First-principles data

Task: estimate the Boltzmann equation in r2SCAN result for LiBO2 in Pna21 (temperature: 80).
Answer: r2SCAN BTE lattice thermal conductivity at 80 K, averaged over x, y and z 725.73 W/(m·K), smallest principal value of the lattice thermal conductivity tensor at 80 K from the Boltzmann transport equation with r²SCAN 630.92 W/(m·K), max-to-min anisotropy ratio of the phonon thermal conductivity at 80 K from r²SCAN BTE calculations 1.26, r2SCAN Boltzmann-equation mean phonon linewidth relative to frequency at 80 K 0.00 % and relative coherence contribution to the lattice thermal conductivity at 80 K (BTE, r2SCAN) 0.00 %